Simulation summary

Q: What does DD-PBE0 on HSE06 geometries give for As on the Si site neighboring Mg on the Si site (As$_\text{Si}$–Mg$_\text{Si}$) in 4H-carborundum (4H polytype, charge 0, spin 1/2, on the quasi-cubic site of Si and the quasi-cubic site of Si, about C1 symmetry, nucleus: Si with 4 C at 1.85 to 1.89 Å, 1.85 Å from the atom with the most spin, the higher in isotropic coupling's size of 2 such) (remark: the isotropic part lacks core polarization)?
A: The Si-29 contact hyperfine constant is 26.6 MHz and the A$_{dip}$(²⁹Si) (A∥ = A$_{iso}$ + 2A_dip) is 0.43 MHz.

Q: What does DFT-HSE06 give for B on the Si site neighboring Ti on the Hf site (B$_\text{Si}$–Ti$_\text{Hf}$) in hafnium orthosilicate (space group I4$_1$/amd) (charge 0, spin 1/2, about Cs symmetry, nucleus: Si with 4 O at 1.61 to 1.63 Å, 3.87 Å from the atom with the most spin) (remark: a lower, rearranged state exists; the isotropic part lacks core polarization)?
A: The Si-29 contact hyperfine constant is 1.44 MHz and the A$_{dip}$(²⁹Si) (A∥ = A$_{iso}$ + 2A_dip) is -0.24 MHz.

Task: estimate the DFT-HSE06 result for substitutional S neighboring substitutional Zn (S$_\text{Si}$–Zn$_\text{Si}$) in diamond cubic elemental silicon (space group Fd$\bar{3}$m) (charge +1, spin 1/2, about Cs symmetry, nucleus: Si with 4 Si at 2.36 to 2.37 Å, 3.83 Å from the atom with the most spin, mean of 2 alike) (remark: probably depends on the cell's size; the isotropic part lacks core polarization).
Answer: Si-29 contact hyperfine constant -8.51 MHz and A$_{dip}$(²⁹Si) (A∥ = A$_{iso}$ + 2A_dip) -4.53 MHz

Q: What does DD-PBE0 on HSE06 geometries give for Re on Si's site in β-Si3N4 (space group P63/m) (charge +2, spin 1/2, about Cs symmetry, nucleus: Si with 4 N at 1.71 to 1.77 Å, 3.05 Å from the atom with the most spin) (remark: the isotropic part lacks core polarization)?
A: The Si-29 contact hyperfine constant is -35.4 MHz and the A$_{dip}$(²⁹Si) (A∥ = A$_{iso}$ + 2A_dip) is -2.82 MHz.

Task: estimate the DD-PBE0 on HSE06 geometries result for Si on the Hf site neighboring Y on the Hf site (Si$_\text{Hf}$–Y$_\text{Hf}$) in hafnium dioxide (space group Pca2$_1$) (charge 0, spin 1/2, about C1 symmetry, nucleus: Si with 4 O at 1.67 to 1.71 Å, part of the defect, 2.77 Å from the atom with the most spin) (remark: a lower, rearranged state exists; the electron may be partly the host's own; the isotropic part lacks core polarization).
Answer: Si-29 contact hyperfine constant 2.18 MHz and A$_{dip}$(²⁹Si) (A∥ = A$_{iso}$ + 2A_dip) -0.38 MHz

Task: estimate the DFT-HSE06 result for a germanium–silicon divacancy (V$_\text{Ge}$–V$_\text{Si}$) in zinc-blende SiGe (space group F$\bar{4}$3m) (an ordered alloy, charge +1, spin 1/2, about Cs symmetry, nucleus: Si with 4 Ge at 2.40 Å, 11.8 Å from the atom with the most spin) (remark: rough, as it's sensitive to the k-mesh; the isotropic part lacks core polarization).
Answer: Si-29 contact hyperfine constant -9.82 MHz and A$_{dip}$(²⁹Si) (A∥ = A$_{iso}$ + 2A_dip) -0.78 MHz